Computed values

crystal, case, functional, remark, activation energy for molecular desorption from the Arrhenius equation at 250 °C [eV], log10(k_des/s⁻¹) for molecular desorption at 150 °C, log10(k_des/s⁻¹) for molecular desorption at 250 °C, log10(k_des/s⁻¹) for molecular desorption at 350 °C, log10(k_des/s⁻¹) for molecular desorption at 450 °C
methylated a-SiO2 (SiOCH model) with 2.8 Si-CH3 and 1.4 OH per nm², "acetylacetone (enol) adsorbed, supercell area of 1.45 nm²", transition-state theory on HSE06-D3(BJ)//r2SCAN+rVV10, not checked against measurements; one patch of a glass that a learned potential made; the slab may have a lower form, 0.78, 8.2, 10.0, 11.2, 12.0